the •Si≡O3 defect near the interface of SiO2 on Si-strained Si0.75Ge0.25(001) (3.6 Å into the amorphous SiO2 from interface 2, total charge 0, reaction: Si-F + H2O → Si-OH + HF) was studied in HISS + transition-state theory with a kT/h prefactor (remark: one path at one site in one model; not checked against measurements), where its log10 of the forward rate constant (s⁻¹) from the ZPE-corrected barrier at 125 °C equals -3.0 and its log10 of the forward rate constant (s⁻¹) from the ZPE-corrected barrier at 400 °C equals 3.7.